DFT results

According to r2SCAN+rVV10, InTe₃ in Cmcm has an unscreened plasma frequency along a of 7.18 eV, an unscreened plasma frequency along b of 1.82 eV, a Drude plasma frequency for E ∥ c of 6.82 eV and a highest Drude plasma frequency along any direction of 7.18 eV.
According to r2SCAN+rVV10, CuZn in P6̄m2 has an unscreened plasma frequency along a of 8.74 eV, an unscreened plasma frequency along b of 8.74 eV, a Drude plasma frequency for E ∥ c of 9.48 eV and a highest Drude plasma frequency along any direction of 9.48 eV.
According to r2SCAN+rVV10, HgBSe in R-3m has an unscreened plasma frequency along a of 1.75 eV, an unscreened plasma frequency along b of 1.75 eV, a Drude plasma frequency for E ∥ c of 0.57 eV and a highest Drude plasma frequency along any direction of 1.75 eV.
According to r2SCAN+rVV10, BiWSe₂ in P6̄m2 has an unscreened plasma frequency along a of 6.79 eV, an unscreened plasma frequency along b of 6.79 eV, a Drude plasma frequency for E ∥ c of 1.15 eV and a highest Drude plasma frequency along any direction of 6.79 eV.
According to r2SCAN+rVV10, In₃Se₄ in R3̄m has an unscreened plasma frequency along a of 4.05 eV, an unscreened plasma frequency along b of 4.05 eV, a Drude plasma frequency for E ∥ c of 1.21 eV and a highest Drude plasma frequency along any direction of 4.05 eV.
According to r2SCAN+rVV10, HgBiSb in C2/m has an unscreened plasma frequency along a of 3.07 eV, an unscreened plasma frequency along b of 3.39 eV, a Drude plasma frequency for E ∥ c of 6.77 eV and a highest Drude plasma frequency along any direction of 6.77 eV.
At the r2SCAN+rVV10 level, KTiAs in P4/nmm shows an unscreened plasma frequency along a of 1.08 eV, an unscreened plasma frequency along b of 1.08 eV, a Drude plasma frequency for E ∥ c of 0.29 eV and a highest Drude plasma frequency along any direction of 1.08 eV.
At the r2SCAN+rVV10 level, YBeSi₂ in Cmcm shows an unscreened plasma frequency along a of 5.29 eV, an unscreened plasma frequency along b of 2.84 eV, a Drude plasma frequency for E ∥ c of 6.53 eV and a highest Drude plasma frequency along any direction of 6.53 eV.